DFT results

Calculations on trigonal SnInBaH (space group P3m1, No. 156) with SevenNet-l3i5 (machine-learned potential) yield an elastic tensor component C44 of 14.30 GPa, a max. Γ phonon freq. (computed cell) of 1063 cm⁻¹, an isotropic Poisson ratio (VRH) of 0.326, a longitudinal sound speed in the polycrystalline material of 2.997 km/s, a v_t (polycrystal) of 1.522 km/s and a Debye temperature from elastic wave velocities of 167.9 K.